Simulation summary

Crystal, Method, Result
tungsten trioxide (001) [P4/nmm]/gallium phosphide (100) [F-43m] junction, r2SCAN+rVV10, shortest distance across 1.88 Å; interface dipole 0.11 eV
molybdenum mononitride (10-11) [P63mc]/BaCu2S2(100) [Pnma] junction, r2SCAN+rVV10, shortest distance across 1.95 Å; interface dipole -0.68 eV
tungsten ditelluride (001) [Pmn21]/gadolinium vanadate (100) [I41/amd] junction, r2SCAN+rVV10, shortest distance across 3.27 Å; interface dipole -0.35 eV
Cmcm ZrSi2(010) on R-3m KPrO2(10-14), r2SCAN+rVV10, shortest distance across 2.10 Å; interface dipole 2.41 eV
vanadium aluminum carbide (0001) [P63/mmc]/silver hexafluorotantalate (001) [P42/mcm] junction, r2SCAN+rVV10, shortest distance across 1.98 Å; interface dipole 1.03 eV
lithium bromide (100) [Fm-3m]/carbon(100) [Fd-3m] junction, r2SCAN+rVV10, shortest distance across 2.16 Å
vanadium aluminum carbide (0001) [P63/mmc]/germanium telluride (111) [Fm-3m] junction, r2SCAN+rVV10, shortest distance across 2.54 Å; interface dipole 1.02 eV
Zr5Si3(10-10) [P63/mcm]/cadmium telluride (110) [F-43m] junction, r2SCAN+rVV10, shortest distance across 2.86 Å; interface dipole -0.80 eV
FeCo(110) [Pm-3m]/yttrium disilicate (110) [C2/m] junction, r2SCAN+rVV10, shortest distance across 2.02 Å; interface dipole 1.61 eV
P6/mmm ThNi2(10-11) on R-3c LaAlO3(10-14), r2SCAN+rVV10, shortest distance across 2.14 Å; interface dipole -0.23 eV
P-3m1 Ti2O(01-11) on F-43m GaP(110), r2SCAN+rVV10, shortest distance across 2.49 Å; interface dipole -1.23 eV
thorium mononitride (111) [Fm-3m]/lead selenide (100) [Fm-3m] junction, r2SCAN+rVV10, shortest distance across 2.86 Å; interface dipole -0.62 eV
ScPt3(110) [Pm-3m]/silver iodide (110) [F-43m] junction, r2SCAN+rVV10, shortest distance across 2.65 Å; interface dipole -0.51 eV
ruthenium aluminide (110) [Pm-3m]/yttrium chromite (100) [Pnma] junction, r2SCAN+rVV10, shortest distance across 1.91 Å; interface dipole 1.30 eV
dihafnium sulfide (0001) [P63/mmc]/CuPN2(100) [I-42d] junction, r2SCAN+rVV10, shortest distance across 2.08 Å; interface dipole -0.14 eV
Cu3Sn(001) [Pmmn]/Ag2BaS2(10-11) [P-3m1] junction, r2SCAN+rVV10, shortest distance across 2.54 Å; interface dipole 0.99 eV
Ru5Si3(110) [Pbam]/molybdenum trioxide (100) [Pnma] junction, r2SCAN+rVV10, shortest distance across 1.96 Å; interface dipole -1.95 eV
Ta5N6(10-10) [P63/mcm]/indium oxide (100) [Ia-3] junction, r2SCAN+rVV10, shortest distance across 1.94 Å
I4/mcm Zr2Ni(101) on R3c LiTaO3(11-20), r2SCAN+rVV10, shortest distance across 1.93 Å; interface dipole 0.05 eV
Fd-3m TiW(111) [bcc (111)] on R-3m GaGeTe(0001), r2SCAN+rVV10, shortest distance across 2.66 Å; interface dipole -1.16 eV
tantalum nitride (100) [Fm-3m]/dicalcium silicide (100) [Pnma] junction, r2SCAN+rVV10, shortest distance across 2.35 Å; interface dipole 0.91 eV
Pm-3m NbIr3(111) on P-3m1 CaMg2Bi2(0001), r2SCAN+rVV10, shortest distance across 2.64 Å; interface dipole 2.39 eV
nickel monoaluminide (110) [Pm-3m]/cadmium sulfide (110) [F-43m] junction, r2SCAN+rVV10, shortest distance across 2.31 Å; interface dipole 0.56 eV
Hf3Te2(001) [I4/mmm]/AgScSe2(10-12) [P-3m1] junction, r2SCAN+rVV10, shortest distance across 3.20 Å; interface dipole -0.79 eV
Im-3m Nb(110) on Pnma LaInO3(100), r2SCAN+rVV10, shortest distance across 2.11 Å; interface dipole 1.94 eV
Pa-3 PdAs2(110) on Pnma LaLuO3(001), r2SCAN+rVV10, shortest distance across 2.17 Å; interface dipole 0.94 eV
Fm-3m GdSb(100) on F-43m AlSb(100), r2SCAN+rVV10, shortest distance across 2.92 Å; interface dipole -1.02 eV
zirconium germanate (001) [I41/a]/silica(001) [I-42d] junction, r2SCAN+rVV10, shortest distance across 1.67 Å; interface dipole -1.88 eV
P41212 Ti5Si4(001) on I4/mmm Sr4P2O(001), r2SCAN+rVV10, shortest distance across 2.48 Å; interface dipole 1.49 eV
tin(100) [I41/amd]/silver selenate (011) [Fddd] junction, r2SCAN+rVV10, shortest distance across 2.34 Å; interface dipole -1.05 eV
carbon(100) [Fd-3m]/thallium(I) oxide (0001) [R-3m] junction, r2SCAN+rVV10, shortest distance across 2.29 Å
I4/mmm ZrH2(112) on P2/c InTaO4(010), r2SCAN+rVV10, shortest distance across 2.09 Å; interface dipole -1.15 eV